formula	space group	case	method	calculated band gap [eV]	experimental value
Mg₃N₄SiSr	I4₁/a, no. 88	structure relaxed at the r²SCAN level	B3LYP	4.32	band gap = 3.9 eV